DFT results

Within DFT-r2SCAN, Ag3Sr2Ba3 in Cmcm, #63 is found to have a density of states at the Fermi level of 0.76 per eV per atom.
Within DFT-r2SCAN, CaPd2In7 in I4/mmm is found to have a density of states at the Fermi level of 0.31 per eV per atom.
Zn2Ru2LaB in P4/mmm, #123 was studied in DFT-r2SCAN, where its density of states at the Fermi level equals 0.44 per eV per atom.
Within DFT-r2SCAN, Zn15Ni2Ca2 in R-3m, #166 is found to have a density of states at the Fermi level of 0.30 per eV per atom.
Within DFT-r2SCAN, SrBaGe3 in Cmmm, #65 is found to have a density of states at the Fermi level of 0.23 per eV per atom.
Within r2SCAN+rVV10, SnInAg2S4 in Pmn21, #31 is found to have a density of states at the Fermi level of 0.19 per eV per atom.
Ga2In2Y3 in C2/m, #12 was studied in DFT-r2SCAN, where its density of states at the Fermi level equals 0.63 per eV per atom.
Zr2Y2N3 in C2/m, #12 was studied in DFT-r2SCAN, where its density of states at the Fermi level equals 0.33 per eV per atom.
Within r2SCAN+rVV10, ZrAgKTeSe2 in P21/m, #11 is found to have a density of states at the Fermi level of 0.029 per eV per atom.
Within DFT-r2SCAN, Sn2CuPd4La in R-3m, #166 is found to have a density of states at the Fermi level of 0.53 per eV per atom.
Within r2SCAN+rVV10, YCaBa2Te4 in P2/m, #10 is found to have a density of states at the Fermi level of 0.28 per eV per atom.
Within r2SCAN+rVV10, Ba3Sr2Au4Zn2 in P-3m1 is found to have a density of states at the Fermi level of 0.67 per eV per atom.
Al3V8 in C2/m, #12 was studied in DFT-r2SCAN, where its density of states at the Fermi level equals 0.85 per eV per atom.
VP in Pnma, #62 was studied in DFT-r2SCAN, where its density of states at the Fermi level equals 0.36 per eV per atom.
BiY4As3 in P63/mmc, #194 was studied in r2SCAN+rVV10, where its density of states at the Fermi level equals 0.20 per eV per atom.
Within DFT-r2SCAN, Sn2Ga3In in Cmmm, #65 is found to have a density of states at the Fermi level of 0.42 per eV per atom.
Within DFT-r2SCAN, Ag7Mg12La2 in P-6, #174 is found to have a density of states at the Fermi level of 0.50 per eV per atom.
Al6NiLa in P4/mmm, #123 was studied in DFT-r2SCAN, where its density of states at the Fermi level equals 0.22 per eV per atom.
ZnInGa3 in I4mm was studied in DFT-r2SCAN, where its density of states at the Fermi level equals 0.31 per eV per atom.
Ni2TaSe6 in C2/m, #12 was studied in r2SCAN+rVV10, where its density of states at the Fermi level equals 0.35 per eV per atom.
Within DFT-r2SCAN, Y5Rh2Zn in I4/mcm is found to have a density of states at the Fermi level of 0.69 per eV per atom.
Ta2CSe2 in R-3m was studied in r2SCAN+rVV10, where its density of states at the Fermi level equals 0.18 per eV per atom.
MnNiRh14 in P4/mmm was studied in DFT-r2SCAN, where its density of states at the Fermi level equals 1.21 per eV per atom.
Within DFT-r2SCAN, Cu2Rh5La2Sb in P4/mbm, #127 is found to have a density of states at the Fermi level of 0.68 per eV per atom.
Within DFT-r2SCAN, Al2AgY5 in I4/mcm, #140 is found to have a density of states at the Fermi level of 0.74 per eV per atom.
Within DFT-r2SCAN, Ru2Y2La in P4/mbm, #127 is found to have a density of states at the Fermi level of 0.46 per eV per atom.
Within DFT-r2SCAN, Ti3Se5 in P-1, #2 is found to have a density of states at the Fermi level of 0.46 per eV per atom.
Within DFT-r2SCAN, AlGa2Y2 in C2/m, #12 is found to have a density of states at the Fermi level of 0.47 per eV per atom.
Within r2SCAN+rVV10, AgBrCl in Cm, #8 is found to have a density of states at the Fermi level of 0.23 per eV per atom.
PdRh2Mg3YGd2 in Amm2, #38 was studied in DFT-r2SCAN, where its density of states at the Fermi level equals 0.67 per eV per atom.
Within DFT-r2SCAN, Zn2Ta3N in P4132, #213 is found to have a density of states at the Fermi level of 0.16 per eV per atom.
FeGeP6 in C2/m, #12 was studied in DFT-r2SCAN, where its density of states at the Fermi level equals 0.088 per eV per atom.